We ran DFT (r2SCAN) on the (110) surface of α-MgH2 [P42/mnm] (ending in H over Mg2H2) and found that its surface energy γ is 0.6 J/m^2. We ran DFT (r2SCAN) on the (101) surface of Cu2FeSnS4 [I-42m] (ending in half a plane of Sn over S, from the bulk band edges) and found that its E_vac − E_CBM is 4.8 eV. We ran DFT (r2SCAN) on Ca5Si3(001) surface [I4/mcm] (terminated by Si over 2 Ca) and found that its work function Φ is 4.5 eV. When BeSnSb2(001) surface [I-42d] (terminated by half a layer of Sb over BeSn, from the bulk band edges) is calculated with r²SCAN+rVV10, the E_vac − E_CBM is 4.6 eV. We ran r²SCAN+rVV10 on Sb2OSe2 [C2/m] and found that its volume is 24 Å³/atom. We ran DFT (r2SCAN) on HfTiO4(100) surface [I-4m2] (terminated by HfTiO4 over HfTiO4) and found that its surface relaxation Δz of the outer Ti atoms (relative to the slab center, outward positive) is -0.26 Å and its surface relaxation Δz of the outer Hf atoms (relative to the slab center, outward positive) is 0.02 Å. When Y2MgSe4 spinel(100) surface (terminated by half a layer of Mg over Y2Se4, from the bulk band edges) is calculated with hybrid DFT (HSE06), the ionization potential is 5.9 eV. We ran hybrid DFT (HSE06) on wurtzite CuI(10-10) surface [P63mc] (terminated by CuI over CuI, from the bulk band edges) and found that its ionization potential is 5.6 eV. Experimentally, CuI (F-43m) has an ionisation energy of 5.2 eV. When SmAgSi(10-10) surface [P-62m] (terminated by half a layer of SmAgSi over Ag) is calculated with DFT (r2SCAN), the scalar surface stress ½ Tr f (positive if tensile) is 0.2 N/m. We ran r²SCAN with HSE06 band edges on a Na monovacancy (VNa) in NaErS2 [R-3m] (remark: further charges may be stable; 4f levels left out) and found that its (0/−) acceptor level above the valence band is 0.30 eV and its (0/−) acceptor level below the conduction band is 2.95 eV. When an O monovacancy (VO) in orthorhombic Y2W3O12 (8d: 0.24, 0.18, 0.48) is calculated with r²SCAN with HSE06 band edges, the number of unpaired electrons per defect of charge +2 is 0.00, the number of unpaired electrons per defect of charge 0 is 0.00 and the number of unpaired electrons per defect of charge -1 is 1. When a Zr monovacancy (VZr) in Hf7ZrO16 [P-1] is calculated with hybrid DFT (HSE06) (remark: further charges may be stable), the (+/0) donor level above the valence band is 0.63 eV, the (+/0) donor level below the conduction band is 4.96 eV, the (0/4−) transition level above the valence band is 1.95 eV and the (0/4−) transition level below the conduction band is 3.63 eV.